- NbV₂Ga₂ [C2/m], (0 0 1) slab, 14.5 Å slab: DFT-HSE06 calculated band gap 0.0 eV
- RbSe₃ [P1̄]: DFT-HSE06 calculated band gap 1.9 eV
- ZrV6MnFe [Cm]: MS-B86bl calculated band gap 0.0 eV
- Gd₂CuPtAl₈Ge₄ [C2/m]: MACE-MPA-0 (machine-learned potential) energy of formation -0.5 eV per atom
- CaSn₂O₃ [Pnma], nanosheet, layer number N = 1: SevenNet-0+D3(BJ) (machine-learned potential) energy of formation -1.9 eV per atom
- ScTi5N6 [C2/m], C substituting for N (site 2 of 2), 1 in 24: DFT-HSE06 density of states within about 0.4 eV of the Fermi level 0.294 states/eV per atom
- Co₃Cu₂ [R3̄m], (101̄1) slab, 6.4 Å slab: DFT-r2SCAN density of states within about 0.2 eV of the Fermi level 0.637 states/eV per atom, spin polarisation near the Fermi level -54.06 %, largest spin moment on one atom 2.044 μB
- CaZrCu₂ [P4/mmm]: DFT-r2SCAN lattice constant a 3.378 Å, lattice constant c 6.877 Å
- ZrCoGe [P4/nmm], (0 0 1) slab, 19.2 Å slab: DFT-r2SCAN calculated band gap 0.0 eV
- titanium trialuminide [I4/mmm], Pt dopant on an Al site (site 4 of 5), 4.17% Pt-doped: DFT-r2SCAN density of states within about 0.4 eV of the Fermi level 0.432 states/eV per atom
- Pt₃Sn₄ [R3̄m]: DFT-HSE06 density of states within about 0.4 eV of the Fermi level 0.265 states/eV per atom
- Ra₂CdBi₂ [Ibam], neutral interstitial Cd, 30-atom supercell, elemental reference states: PET-MAD-S 1.6 (machine-learned potential) defect formation energy 1.0 eV